RhTaO4 (I41md, #109)
functional: r2SCAN
remark: without LO-TO splitting
highest phonon wavenumber at q = 0 (without LO–TO splitting): 837 cm⁻¹

Na2SrO2 (P-3m1, #164)
functional: PBEsol+D3
cell volume per atom: 15 Å^3/atom